Calculated properties

orthorhombic ClO2SbSr [Cmcm] was studied in r²SCAN, where its mean Bader basin volume (Sr) equals 17.5 Å³, its mean Bader basin volume (Sb) equals 18.8 Å³, its mean Bader basin volume (O) equals 14.1 Å³ and its mean Bader basin volume (Cl) equals 29.5 Å³.

monoclinic AgCu2Se3 [Cc] was studied in r²SCAN, where its mean Bader basin volume (Ag) equals 21.7 Å³, its mean Bader basin volume (Cu) equals 14.2 Å³ and its mean Bader basin volume (Se) equals 26.9 Å³.

Within r²SCAN, V3NiAl [P21/m] is found to have a mean Bader basin volume (V) of 12.6 Å³, a mean Bader basin volume (Ni) of 16.8 Å³ and a mean Bader basin volume (Al) of 10.4 Å³.

Within r2SCAN+U, monoclinic F6OPb2V [C2/c] is found to have a mean Bader basin volume (Pb) of 20.8 Å³, a mean Bader basin volume (V) of 7.2 Å³, a mean Bader basin volume (O) of 16.6 Å³ and a mean Bader basin volume (F) of 13.6 Å³.

hexagonal Bi2RuSc3Zr3 [P-62m] was studied in r²SCAN, where its mean Bader basin volume (Sc) equals 13.6 Å³, its mean Bader basin volume (Zr) equals 20.0 Å³, its mean Bader basin volume (Ru) equals 32.0 Å³ and its mean Bader basin volume (Bi) equals 37.7 Å³.

SiO2 [C222] was studied in r²SCAN, where its mean Bader basin volume (Si) equals 2.7 Å³ and its mean Bader basin volume (O) equals 18.7 Å³.

hexagonal AlGaTi2Zn2 [P-6m2] was studied in r²SCAN, where its mean Bader basin volume (Ti) equals 11.9 Å³, its mean Bader basin volume (Zn) equals 18.3 Å³, its mean Bader basin volume (Ga) equals 18.0 Å³ and its mean Bader basin volume (Al) equals 12.7 Å³.

orthorhombic La2Se5Th [Pnma] was studied in r2SCAN+rVV10, where its mean Bader basin volume (La) equals 21.7 Å³, its mean Bader basin volume (Th) equals 21.1 Å³ and its mean Bader basin volume (Se) equals 30.5 Å³.

Within r²SCAN, tetragonal FeRh4Sc3 [P4/mmm] is found to have a mean Bader basin volume (Sc) of 9.9 Å³, a mean Bader basin volume (Fe) of 11.3 Å³ and a mean Bader basin volume (Rh) of 21.2 Å³.

Within r²SCAN, monoclinic Au2Mg [C2/m] is found to have a mean Bader basin volume (Mg) of 5.7 Å³ and a mean Bader basin volume (Au) of 23.3 Å³.

tetragonal AgCaMgSn2 [I-4m2] was studied in r²SCAN, where its mean Bader basin volume (Ca) equals 16.3 Å³, its mean Bader basin volume (Mg) equals 7.3 Å³, its mean Bader basin volume (Ag) equals 26.7 Å³ and its mean Bader basin volume (Sn) equals 38.1 Å³.

Within r²SCAN, orthorhombic Ga3GeSr2 [Pmm2] is found to have a mean Bader basin volume (Sr) of 20.6 Å³, a mean Bader basin volume (Ga) of 26.5 Å³ and a mean Bader basin volume (Ge) of 30.6 Å³.

orthorhombic Ag2Cs2Te4Ti [C222] was studied in r2SCAN+rVV10, where its mean Bader basin volume (Cs) equals 38.5 Å³, its mean Bader basin volume (Ag) equals 24.4 Å³, its mean Bader basin volume (Ti) equals 12.2 Å³ and its mean Bader basin volume (Te) equals 44.6 Å³.

orthorhombic LaNi [Cmcm] was studied in r²SCAN, where its mean Bader basin volume (La) equals 24.2 Å³ and its mean Bader basin volume (Ni) equals 21.3 Å³.

tetragonal Cl4K2Mg [I4/mmm] was studied in r2SCAN+rVV10, where its mean Bader basin volume (K) equals 21.9 Å³, its mean Bader basin volume (Mg) equals 5.3 Å³ and its mean Bader basin volume (Cl) equals 33.4 Å³.

Within r²SCAN, monoclinic LiMoO6P [P2_1/c] is found to have a mean Bader basin volume (Li) of 3.2 Å³, a mean Bader basin volume (Mo) of 9.0 Å³, a mean Bader basin volume (P) of 2.7 Å³ and a mean Bader basin volume (O) of 15.4 Å³.

Ag14ZnGe [Amm2] was studied in r²SCAN, where its mean Bader basin volume (Ag) equals 17.3 Å³, its mean Bader basin volume (Zn) equals 14.1 Å³ and its mean Bader basin volume (Ge) equals 17.9 Å³.

orthorhombic Al11Ca28 [Imm2] was studied in r²SCAN, where its mean Bader basin volume (Ca) equals 18.8 Å³ and its mean Bader basin volume (Al) equals 67.3 Å³.

Within r2SCAN+rVV10, C12H14CdN4O6 [P-1] is found to have a mean Bader basin volume (Cd) of 15.5 Å³, a mean Bader basin volume (C) of 8.4 Å³, a mean Bader basin volume (O) of 17.6 Å³, a mean Bader basin volume (N) of 14.1 Å³ and a mean Bader basin volume (H) of 4.9 Å³.

Within r2SCAN+rVV10, RhICl2 [C2/m] is found to have a mean Bader basin volume (Rh) of 14.2 Å³, a mean Bader basin volume (I) of 36.1 Å³ and a mean Bader basin volume (Cl) of 25.5 Å³.

Within r2SCAN+rVV10, rhombohedral K4Np3S8 [R-3m] is found to have a mean Bader basin volume (K) of 21.5 Å³, a mean Bader basin volume (Np) of 19.7 Å³ and a mean Bader basin volume (S) of 35.3 Å³.

Within r²SCAN, In5Sb [P-62m] is found to have a mean Bader basin volume (In) of 26.0 Å³ and a mean Bader basin volume (Sb) of 31.4 Å³.

orthorhombic I2KLi [Cmcm] was studied in r2SCAN+rVV10, where its mean Bader basin volume (K) equals 23.3 Å³, its mean Bader basin volume (Li) equals 4.1 Å³ and its mean Bader basin volume (I) equals 59.2 Å³.

cubic CrMnTa2 [Fm-3m] was studied in r²SCAN, where its mean Bader basin volume (Ta) equals 15.3 Å³, its mean Bader basin volume (Cr) equals 13.0 Å³ and its mean Bader basin volume (Mn) equals 14.1 Å³.